Nb8Zn (#139); r²SCAN; average partial charge on niobium by Bader partitioning 0.10 e; average partial charge on zinc by Bader partitioning -0.78 e
NbNi2B4 (Immm); r²SCAN; main component Vzz of the EFG tensor at Nb -4.86 ×10²¹ V/m²; η of the EFG at Nb 0.30; absolute value of eQV_zz/h at the niobium nucleus 37.6 MHz; highest NQR transition frequency for Nb 6.22 MHz; main component Vzz of the EFG tensor at Ni -3.43 ×10²¹ V/m²; η of the EFG at Ni 0.84
LaRu2IrB2 (#65); r²SCAN; shear modulus 119 GPa; modulus of elasticity 304 GPa; Poisson's ratio 0.28; D_calc 11.3 g/cm^3; bulk modulus (K) 232 GPa; elastic anisotropy index Aᵁ 0.12
ordered Sr2NI0.5Cl0.5 (#166); r²SCAN+rVV10; nearest-neighbour Sr–N distance 2.63 Å; nearest-neighbour Sr–Cl distance 3.12 Å; nearest-neighbour Sr–I distance 3.42 Å
NpH2Br8 (#12); r²SCAN+rVV10; ΔEf -0.8 eV atom⁻¹
MnCr3Te8 (#166); r²SCAN+rVV10; K0 34 GPa
SrCaPdAg (#38); r²SCAN; elastic modulus c11 63.6 GPa; elastic modulus c12 33.0 GPa; elastic modulus c13 36.4 GPa; elastic modulus c22 55.4 GPa; elastic modulus c23 24.5 GPa; elastic modulus c33 64.4 GPa
Bi3SeCl7 (#156); HSE06; calculated bandgap 3.2 eV
CuZn6Ga2 (#71); r²SCAN; average partial charge on copper by Bader partitioning -0.42 e; average partial charge on zinc by Bader partitioning 0.16 e; average partial charge on gallium by Bader partitioning -0.27 e
Sr2HfSe4 (Pbam); r²SCAN+rVV10; average partial charge on strontium by Bader partitioning 1.50 e; average partial charge on hafnium by Bader partitioning 2.16 e; average partial charge on selenium by Bader partitioning -1.29 e
PTeSe3 (#14); HSE06; calculated bandgap 1.4 eV
KUI2Br8 (#2); r²SCAN+rVV10; average partial charge on potassium by Bader partitioning 0.86 e; average partial charge on uranium by Bader partitioning 2.26 e; average partial charge on iodine by Bader partitioning 0.21 e; average partial charge on bromine by Bader partitioning -0.44 e